Computed values

DFT-r2SCAN gives Ir4SnSi3 (Pm) an interband ε2 (0.5 eV) of 33, an interband ε2 (0.75 eV) of 18, an interband ε2 (1 eV) of 11, an interband ε2 (1.25 eV) of 10, an interband ε2 (1.5 eV) of 8.6 and an interband ε2 (2 eV) of 13.
DFT-r2SCAN predicts that Sr5Ga2 (Ibam) has an interband ε2 (3 eV) of 6.7 and an interband ε2 (5 eV) of 2.4.